compound	symmetry	system	functional	remark	result
Mg4VO5	I4/m, no. 87	-	DFT (PBEsol)	not the ground state	bulk modulus B 166 GPa
SrCa2O3	P-3m1, no. 164	at 6 GPa	DFT (r2SCAN)	-	dilatation ΔV/V -4.879 %
Mg3Sc2Fe	P4/mmm	-	DFT (LDA)	-	heat of formation -0.15 eV atom⁻¹
CsClF6	R-3m, no. 166	-	DFT (PBEsol)	-	elastic stiffness coefficient c33 17.50 GPa; elastic stiffness coefficient c44 4.82 GPa; Poisson's ratio (Hill) 0.310; aggregate compressional wave velocity V_P 2.245 km s⁻¹; shear sound speed (polycrystalline) 1.178 km s⁻¹; elastic-constant Debye temperature T_D 148.8 K
In6N2AsPSb2	Cm, no. 8	-	DFT (PBEsol)	-	theoretical VBM–CBM gap 0.00 eV
Hf3SSe4Te	P3m1, no. 156	-	HSE06+D3(BJ)	-	heat of formation -1.49 eV atom⁻¹
NaSbSe3	C2/m	-	HISS+SOC	-	theoretical smallest valence-to-conduction band gap at the same k-point 2.178 eV
ScNbMoGa	P4mm, no. 99	-	r2SCAN-L	-	D(E) averaged from about 0.2 eV below to about 0.2 eV above E_F 0.715 states/eV per atom; average band velocity magnitude at E_F 3.084 10⁵ m/s
Ga3AsSb2	P3m1, no. 156	-	DFT (r2SCAN)	-	D(E) averaged from about 0.2 eV below to about 0.2 eV above E_F 0.021 states/eV per atom
GeS2	I-42d, no. 122	+2.4% uniaxial strain along [110], other dimensions held	DFT (r2SCAN)	-	lowest zone-center optical phonon frequency (negative if imaginary) 95.97 1/cm
NaGaSn	P63/mmc, no. 194	-	SevenNet-l3i5 (machine-learned potential)	doubtful: it relaxed to a cell whose proportions differ from the given one's by over 8%; without LO-TO splitting	highest-frequency Γ mode without LO–TO splitting 187 1/cm
tetragonal CsN3	I4/mcm, no. 140	-	DFT (PBEsol)	-	lowest zone-center optical phonon frequency (negative if imaginary) 49.85 1/cm; relative permittivity ε_r (electronic contribution, averaged over directions) 2.722; long-wavelength refractive index n_∞ averaged over polarisation directions 1.650; optical anisotropy Δn (n_e − n_o) -0.186
CaIr2Al3	P4/mmm, no. 123	-	DFT (LDA)	-	heat of formation -0.70 eV atom⁻¹
ordered Hf0.5Zr0.5S2	P2/m, no. 10	-	GW (G0W0 from HSE06)	-	theoretical VBM–CBM gap 1.99 eV
Sc3Pt2Au	P4/mmm, no. 123	-	hybrid DFT (HSE06)	-	theoretical VBM–CBM gap 0.00 eV
ZrTiZn	P4/mmm	-	DFT (PBEsol)	-	basal-plane resistivity scaling figure of merit (ρ_0λ) 10.72 10⁻¹⁶ Ω m²; (ρλ)_c 15.01 10⁻¹⁶ Ω m²; Poisson's ratio (Hill) 0.392; aggregate compressional wave velocity V_P 4.696 km s⁻¹; shear sound speed (polycrystalline) 1.977 km s⁻¹; elastic-constant Debye temperature T_D 255.4 K
TiIrCdAl	F-43m	-	DFT (r2SCAN)	-	volume per atom 15.7 Å3/atom
Ba2AuP	R3m, no. 160	-	PBEsol on HSE06 bands with spin–orbit coupling	-	one-third of the trace of the electron mobility tensor at room temperature 89.80 cm²/Vs; in-plane (basal) electron mobility at room temperature 94.20 cm²/Vs; electron mobility along the c axis at room temperature 80.99 cm²/Vs
SnHfGe2O7	C2	-	MACE-MPA-0 (machine-learned potential)	-	heat of formation -2.24 eV atom⁻¹
NbHfTaC3	Imm2	-	MS-B86bl	-	heat of formation -0.74 eV atom⁻¹
MgAg2ZrSe4	I-42m	-	TASK	-	theoretical VBM–CBM gap 2.22 eV
AgBC4P3N	R3m, no. 160	-	DFT (PBEsol)	doubtful	hole effective mass (harmonic mean over directions) 1.568 mₑ
KAgH2F4	I422, no. 97	-	hybrid DFT (HSE06)	-	density 3.675 g/cm3; mean nearest-neighbour distance 1.523 Å; unit-cell edge length a 5.552 Å; lattice parameter c 6.596 Å; Ag-site bond length averaged over the 8 nearest neighbours 2.695 Å
Sr2MgSe3	Immm, no. 71	-	hybrid DFT (HSE06)	-	strong optical absorption onset E_onset at 10 μm⁻¹ 4.117 eV; optical reflectance for 589 nm light 16.52 %; n at 589 nm 2.370; optical constant k at λ = 589 nm 0.000; n at 193 nm 2.522; optical constant k at λ = 193 nm 1.276
CaYCu4	F-43m, no. 216	-	hybrid DFT (HSE06)	-	D(E) averaged from about 0.2 eV below to about 0.2 eV above E_F 0.431 states/eV per atom
Ti3Si4C7	R3m, no. 160	+2% biaxial strain in the (10-10) plane, other dimensions held	DD-r2SCANH	-	theoretical VBM–CBM gap 1.29 eV
ordered W0.5Mo0.5Te1.25S0.25Se0.5	Pm, no. 6	-	r2SCAN+rVV10	-	hole effective mass (harmonic mean over directions) 1.308 mₑ; frequency of the highest optical mode at Γ in the computed cell 366.9 1/cm; mixing energy relative to WMoS3Se and WMoTe3Se in the R3m structure 4.479 meV per atom
HgBe3Se4	P-43m, no. 215	-	PET-OMat-S (machine-learned potential)	-	heat of formation -0.56 eV atom⁻¹
ordered Ba0.25Sr0.25Ca0.5NiSi	I4mm, no. 107	-	HISS+SOC	-	D(E) averaged from about 0.4 eV below to about 0.4 eV above E_F 0.474 states/eV per atom
LaGa2Sb	P4/mmm, no. 123	-	DFT (r2SCAN)	-	D(E) averaged from about 0.2 eV below to about 0.2 eV above E_F 0.395 states/eV per atom
ordered AlP0.6As0.4	C2, no. 5	-	DFT (LDA)	-	heat of formation -0.58 eV atom⁻¹
BaSrTe2	P4/mmm	-	DFT (PBEsol)	-	volume per atom 39.2 Å3/atom